Within PET-MAD-S 1.6 (machine-learned potential), HfZrGe₂Si₂ (C2, no. 5) (under uniaxial strain of -0.75% in the [001] direction) is found to have an energy relative to the unstrained structure of 0.640 meV/atom and a uniaxial stress (tension positive) of -1.641 GPa. Within GFN1-xTB (tight binding), a sheet of WSSe (+1.5% biaxial strain in its plane) is found to have an energy relative to the unstrained structure of 5.443 meV/atom and an average in-plane stress σ_2D (+ tensile, − compressive) of 1.849 N/m. Ca₃GeS (Imma, no. 74) (under uniaxial strain of -3% in the [010] direction) was studied in GGA-PBEsol, where its energy relative to the unstrained structure equals 4.163 meV/atom and its uniaxial stress (tension positive) equals -1.670 GPa. Sc4AlN5 (R-3m) (-1.2% uniaxial strain along [0001]) was studied in GGA-PBEsol, where its energy relative to the unstrained structure equals 2.124 meV/atom and its uniaxial stress (tension positive) equals -5.132 GPa. Al₃GaO₆ (R3̄, no. 148) (under uniaxial strain of -1.5% in the [0001] direction) was studied in CHGNet 0.3.0 (machine-learned potential), where its energy relative to the unstrained structure equals 1.821 meV/atom and its uniaxial stress (tension positive) equals -4.191 GPa. Within rev-vdW-DF2, BAs (P6₃/mmc, no. 194) (under biaxial strain of +3% in the (0001) plane, other dimensions fixed) is found to have an energy relative to the unstrained structure of 40.63 meV/atom and an average in-plane normal stress (+ tensile, − compressive) of 11.07 GPa. Within PET-OMat-S (machine-learned potential), WNb₃O₈ (C2/m, no. 12) (under biaxial strain of -2.25% in the (001) plane, other dimensions fixed) is found to have an energy relative to the unstrained structure of 18.65 meV/atom and an average in-plane normal stress (+ tensile, − compressive) of -10.75 GPa. BaPbOS (R3m) (+1% uniaxial strain along [0001]) was studied in MACE-MPA-0 (machine-learned potential), where its energy relative to the unstrained structure equals 0.337 meV/atom and its uniaxial stress (tension positive) equals 0.431 GPa. GeSi₅N₈ (Pm, no. 6) ((001) biaxial strain, ε = -2.4%) was studied in GGA-PBE, where its energy relative to the unstrained structure equals 17.97 meV/atom and its average in-plane normal stress (+ tensile, − compressive) equals -11.06 GPa. Within SevenNet-l3i5 (machine-learned potential), Mn₃MoO₈ (P2/m, no. 10) ((001) biaxial strain, ε = +1%) is found to have an energy relative to the unstrained structure of 1.157 meV/atom and an average in-plane normal stress (+ tensile, − compressive) of 1.801 GPa. Within MACE-MPA-0 (machine-learned potential), AlGa₂P₃ (I4̄m2, no. 119) ((001) biaxial strain, ε = +1.5%) is found to have an energy relative to the unstrained structure of 3.377 meV/atom and an average in-plane normal stress (+ tensile, − compressive) of 1.720 GPa. Within PET-OMAD-S (machine-learned potential), AlSc₂N₃ (Immm, no. 71) (under +6.75% shear between [001] and [100]) is found to have an energy relative to the unstrained structure of 19.91 meV/atom and a shearing stress (τ) of 9.352 GPa.